Q: What does rev-vdW-DF2 give for Cu(vtms) adsorbed on Al/Cu-terminated θ-CuAl2(101) (vtms: vinyltrimethylsilane, SiC5H12) (remark: this method missed its lab check)?
A: The formation energy (against Cu(s), CH4(g), SiH4(g) and H2(g)) is 2.29 eV.

Q: What does HISS give for a vacancy on the Si sublattice near the nitrided SiO2/4H-SiC interface on the polar faces (0.6 Å into the 4H-SiC from interface 1, the Si face, (0001), of 4H-SiC against nitrided SiO2, at a site bonded to 3 C + 1 N, Fermi level at the VBM of 4H-SiC, against Si) (remark: one site in one model; the defect moves or rebonds away from this site; not checked against measurements)?
A: The formation energy (charge +2) is 4.37 eV, the formation energy (charge +1) is 5.85 eV and the formation energy (charge 0) is 8.32 eV.

Task: estimate the DFT (r2SCAN) result for a near-interface V_In at the cation-terminated In0.5Ga0.5As(001)/Al2O3 interface (0.3 Å into the In0.5Ga0.5As from interface 2, the lower cation-terminated (001) face of In0.5Ga0.5As against Al2O3, at a site bonded to 2 As + 3 O, Fermi level at the VBM of In0.5Ga0.5As, against tetragonal In) (remark: one site in one model; includes a wider rearrangement of the stack; not checked against measurements).
Answer: formation energy (charge +2) 3.54 eV, formation energy (charge -2) 4.05 eV and formation energy (charge -3) 4.62 eV

Task: estimate the r2SCAN+rVV10//rev-vdW-DF2 result for CFO adsorbed on Ru(0001) already carrying 9.8 O adatoms per square nanometre (in-plane cell area 1.02 nm²) (remark: the same calculation in rev-vdW-DF2 missed its lab check on clean surfaces).
Answer: formation energy (against H2O(g), CH4(g), HF(g) and H2(g)) 2.00 eV

Task: estimate the DFT (r2SCAN) result for an N vacancy near the interface of SiO2 on polar Al0.25Ga0.75N surfaces (0.7 Å into the Al0.25Ga0.75N from interface 2, the N face, (000-1), of Al0.25Ga0.75N against SiO2, at a site bonded to 1 Al + 2 Ga + 1 Si, Fermi level at the VBM of Al0.25Ga0.75N, against N2 molecules) (remark: one site in one model; the defect moves or rebonds away from this site; includes a wider rearrangement of the stack; not checked against measurements).
Answer: formation energy (charge +3) -1.07 eV

Task: estimate the hybrid DFT (HSE06) result for interstitial H near the interface of Al2SiO5 on GaN(0001) (1.8 Å into the GaN from interface 1, the Ga face, (0001), of GaN against Al2SiO5, bonded to 1 N at charge +1, bonded to 1 Ga at charge -1, Fermi level at the VBM of GaN, against H2 molecules) (remark: one site in one model; the H stays a proton, with its electrons on the stack's own atoms; not checked against measurements).
Answer: formation energy (charge 0) 2.08 eV

Q: What does HISS give for an O vacancy near the interface of amorphous Al2O3 on the (001) surface of bixbyite In2O3 (4.0 Å into the amorphous Al2O3 from interface 1, at a site bonded to 3 Al, Fermi level at the VBM of bixbyite In2O3, against O2 molecules) (remark: one site in one model; includes a wider rearrangement of the stack; not converged with the cell's size; a lower structure may be missing; not checked against measurements)?
A: The formation energy (charge +2) is -2.48 eV.

Q: What does DD-PBE0 give for a substitutional nitrogen impurity (N_O) in an amorphous oxide of In and Zn in the atomic ratio 1:2 (substitutional on O, original coordination Zn 1.94 Å / In 2.17 Å / In 2.17 Å / Zn 2.32 Å, EF = CBM, against ½N2 and ½O2) (remark: a learned potential made the glass; not checked against measurements, and a related check on crystals missed; one site in one model; includes a lasting rearrangement of the glass)?
A: The formation energy (charge +1) is 5.99 eV and the formation energy (charge -1) is 4.05 eV.

Q: What does optB88-vdW//rev-vdW-DF2 give for adsorbed C2 on CoAl(110) (mixed Al/Co termination, Al precoverage 14.3 nm⁻²) (in-plane cell area 0.91 nm²) (remark: the same calculation in rev-vdW-DF2 missed its lab check on clean surfaces; an adsorbed state may be short-lived)?
A: The formation energy (against CH4(g) and H2(g)) is 3.65 eV.

Task: estimate the r2SCAN+rVV10 result for the hydrogen interstitial (H_i) in the vicinity of the monolayer WSe2/a-HfO2 interface (0.4 Å into the monolayer WSe2 from interface 2, bonded to 1 O at charge +1, bonded to 1 Hf at charge -1, Fermi level at the VBM of monolayer WSe2, against H2 molecules) (remark: one site in one model; not checked against measurements).
Answer: formation energy (charge 0) 1.88 eV and formation energy (charge -1) 2.38 eV

Q: What does hybrid DFT (HSE06) give for V_O defect in the interface region of a-La2O3 on a-SiO2 (distance to interface 1 = 0.5 Å, in a-La2O3, neighbors 2 × La, 1 × Si, EF − E_VBM(a-La2O3) = 0, μ from the O2 molecule) (remark: one site in one model; a nearby site is lower; a lower state of another sort isn't counted; not converged with the cell's size; a lower structure may be missing; not checked against measurements)?
A: The formation energy (charge +2) is 2.13 eV.

Task: estimate the rev-vdW-DF2 result for SiH3SiHSiH3 adsorbed on Si-terminated IrSi(011) (axes b < a < c) precovered with 2.5 CH2CHCH2 per nm² (in-plane cell area 1.57 nm²) (remark: this method missed its lab check on clean surfaces; the layer rearranges into a higher form than its reference, and a lower one may exist; an adsorbate has partly split).
Answer: formation energy (against SiH4(g) and H2(g)) -1.11 eV

Task: estimate the hybrid DFT (HSE06) result for V_O defect in the interface region of a-ZrO2 on a-SiO2 (with the Fermi level at the a-ZrO2 VBM and O2 molecules as reference state, 2.7 Å into a-SiO2 from interface 2, 2 silicon neighbors) (remark: one site in one model; not checked against measurements).
Answer: formation energy (charge 0) 5.73 eV

Task: estimate the hybrid DFT (HSE06) result for interstitial O near the a-Al2O3/a-InGaZn4O7 interface (interface 2, depth 6.4 Å (a-InGaZn4O7), coordinated by 3 In at charge 0 and by 3 In at charge -2, EF = a-InGaZn4O7 VBM, O2 reference molecules) (remark: one site in one model; includes a wider rearrangement of the stack; not converged with the cell's size; its depth differs with its charge; not checked against measurements).
Answer: formation energy (charge -2) 4.61 eV

Task: estimate the rev-vdW-DF2 result for CCCHCHCHCO adsorbed on the Ir (100) facet (remark: this method missed its lab check).
Answer: formation energy (against CH4(g), H2O(g) and H2(g)) 5.50 eV

Q: What does hybrid DFT (HSE06) give for a P vacancy near the interface between HfO2 and In-terminated InP(001) (2.0 Å into the InP from interface 2, the lower cation-terminated (001) face of InP against HfO2, at a site bonded to 4 In, Fermi level at the VBM of InP, against black P) (remark: one site in one model; the defect moves or rebonds away from this site; not converged with the cell's size; not checked against measurements)?
A: The formation energy (charge -3) is 7.29 eV.

Q: What does RPBE//rev-vdW-DF2 give for CH3O adsorbed on Mo(110) already carrying 5.3 I adatoms per square nanometre (in-plane cell area 1.12 nm²) (remark: the same calculation in rev-vdW-DF2 missed its lab check on clean surfaces; the layer rearranges into a higher form than its reference, and a lower one may exist)?
A: The formation energy (against CH4(g), H2O(g) and H2(g)) is 1.03 eV and the change in adsorption energy from the clean surface (positive if weaker) is 0.72 eV.

Q: What does RPBE//rev-vdW-DF2 give for SiH3SiH2 adsorbed on the F-precovered (16.9 nm⁻²), Si-terminated (112) surface of tetragonal MoSi2 (in-plane cell area 1.24 nm²) (remark: the same calculation in rev-vdW-DF2 missed its lab check on clean surfaces; the surface itself rearranges; the layer rearranges into a higher form than its reference, and a lower one may exist; the layer has a lower arrangement that the search missed; may include a further rebuilding of the surface)?
A: The formation energy (against SiH4(g) and H2(g)) is 1.45 eV and the change in adsorption energy from the clean surface (positive if weaker) is 1.82 eV.

Q: What does DD-PBE0 give for one added water molecule (whole or as two hydroxyls) in amorphous Ga-Zn oxide (Ga:Zn = 2:1) (at a site beside a void where it rests at charge 0 as a whole molecule, with O bonded to Zn at 2.05 Å, Fermi level at the conduction band minimum, against water vapour) (remark: a learned potential made the glass; not checked against measurements, and a related check on crystals missed; without dispersion; one site in one model)?
A: The formation energy (charge 0) is -0.69 eV.

Task: estimate the rev-vdW-DF2 result for SiH2I adsorbed on the Si-terminated (111) face of NiSi2 after preadsorption of 5.2 CH2CHCH2 species per nm² (in-plane cell area 1.15 nm²) (remark: this method missed its lab check on clean surfaces; the surface itself rearranges; the layer has a lower arrangement that the search missed; the search may have missed a lower arrangement of the layer).
Answer: formation energy (against SiH4(g), HI(g) and H2(g)) -1.11 eV and change in adsorption energy from the clean surface (positive if weaker) 0.46 eV

Task: estimate the HISS result for a near-interface O interstitial at Al2O3 on GaN(0001) (0.1 Å into the amorphous Al2O3 from interface 2, the N face, (000-1), of GaN against Al2O3, bonded to 3 Al at charge 0, bonded to 3 Al at charge -2, Fermi level at the VBM of GaN, against O2 molecules) (remark: one site in one model; the defect moves or rebonds away from this site; not checked against measurements).
Answer: formation energy (charge 0) 0.35 eV

Q: What does RPBE//rev-vdW-DF2 give for CH2N adsorbed on η2-CuAl(001) terminated by Al and Cu (axes b < c < a) (remark: the same calculation in rev-vdW-DF2 missed its lab check)?
A: The formation energy (against CH4(g), NH3(g) and H2(g)) is 1.52 eV.

Task: estimate the DFT (r2SCAN) result for V_As near the interface of coherently strained In0.5Al0.5As on In0.5Ga0.5As(001) (2.2 Å into the In0.5Al0.5As from interface 1, at a site bonded to 2 Al + 2 In, Fermi level at the VBM of In0.5Ga0.5As, against grey As) (remark: one site in one model; not checked against measurements).
Answer: formation energy (charge +3) 3.86 eV, formation energy (charge +1) 2.77 eV, formation energy (charge 0) 3.35 eV and formation energy (charge -1) 3.83 eV

Task: estimate the r2SCAN+rVV10//rev-vdW-DF2 result for CHOH on EtCp-precovered Rh(111) (1.9 EtCp/nm²) (in-plane cell area 1.57 nm²) (remark: the same calculation in rev-vdW-DF2 missed its lab check on clean surfaces; the slab's lower magnetic state isn't used).
Answer: formation energy (against CH4(g), H2O(g) and H2(g)) 1.39 eV